First-principles data

Calculations on the intrinsic stacking fault on (111) in BN (F-43m) (repeated every 48 Å) with HSE06 on r2SCAN geometries yield a calculated bandgap of the fault-free crystal of 5.789 eV.